[GGA-PBEsol] RuRh₈, slab cut parallel to the (100) plane, ≈8-Å-thick layer, film plane {110} in the underlying cubic frame: WF = 4.6 eV
[HSE] orthorhombic V₃W₂Mo₃ (100) (Immm), 7.7 Å thick film: WF = 3.9 eV
[r²SCAN] IrRh₂In₃, slab cut parallel to the (010) plane, approximately 13 Å thick, {110} in cubic notation, with zinc replacing the outermost indium: WF = 4.7 eV
[r²SCAN] orthorhombic HfTi₂O (100) (Cmmm), 4.6 Å thick film: WF = 3.9 eV
[SOGGA] Nb3Br8, sheet: WF = 4.4 eV
[rev-vdW-DF2] HfTiS2Se2 (P2/m), sheet, 1 layer: WF = 5.7 eV
[HSE] tetragonal Ba₂Au₅Ga (100) (I4mm), 9.8 Å thick film: WF = 3.7 eV
[HSE] Heusler MnPd₂Sn (110), 8.9 Å thick film: WF = 4.4 eV
[PBEsol+SOC] Cu₂Sn₃, slab cut parallel to the (0001) plane, ≈13-Å-thick layer: WF = 4.2 eV
[r²SCAN] CoGe (Pnma), (001) surface, 9.1 Å film: WF = 4.6 eV
[HSE] Y3AsS2 (P-3m1), (11-20) surface, 5.9 Å film: WF = 2.8 eV
[r²SCAN] orthorhombic ScRh₆Ga₅ (010) (Cmmm), 19.2 Å thick film: WF = 5.0 eV
[GGA-PBEsol] CaScZnGa (F-43m), (110) surface, 9.7 Å film: WF = 3.3 eV
[r²SCAN] trigonal GaAlAs₂ (112̄0) (P3̄m1), 11.2 Å thick film: WF = 5.6 eV
[HSE] HfPd5In4 (P4/mmm), (110) surface, 9.4 Å film: WF = 4.4 eV
[HSE] AuBi, (10-10) film, about 12 Å thick, with Pb for the outermost Bi: WF = 3.8 eV
[GGA-PBEsol] Pt5Ni4 (I4/mmm), (110) surface, 11.3 Å film: WF = 5.5 eV
[HSE] tetragonal VFeGa (110) (I4mm), 18.1 Å thick film: WF = 4.6 eV
[GGA-PBEsol] Sc₃Pt₂Ga₃, slab cut parallel to the (101̄0) plane, ≈12-Å-thick layer with the outermost Pt substituted by Ni, indices in the ordered crystal's lattice basis: WF = 3.6 eV
[r2SCAN+rVV10] La5PSe4 (I4/mmm), (001) surface, 15.0 Å film: WF = 2.2 eV
[r2SCAN+SOC] tetragonal TaIr₄Al₅ (110) (P4/mmm), 8.3 Å thick film: WF = 4.8 eV
[HSE] tetragonal Sc₄Rh₅In (110) (P4/mmm), 6.8 Å thick film (remark: doubtful: the k-mesh, or the interpolation on it, may be too coarse): WF = 4.1 eV
[HISS] tetragonal Hf₃Te₂ (I4/mmm), two-dimensional (2D) nanosheet, 3 layers thick: WF = 4.1 eV
[optB88-vdW] tetragonal TaSiTe (P4/nmm), two-dimensional (2D) nanosheet, 1L: WF = 4.3 eV